Crystal & Space group & Case & Method & Result \\
\hline
YCl & R-3m & (0001) surface & r²SCAN+rVV10 & work function 3.96 eV \\
Hf$_{3}$NPt & Cmcm, no. 63 & - & DFT-r2SCAN & volume 16.4 Å³/atom \\
PbTi7(CO3)16 & P-1 & - & r²SCANh & computed band gap with spin-orbit coupling 3.12 eV; density 2.98 g/cm³; energy above competing phases 54 meV/atom \\
AlCu$_{6}$Li$_{3}$ & P2$_{1}$/m, no. 11 & - & DFT-PBEsol & shear modulus 37 GPa; Young's modulus 97 GPa \\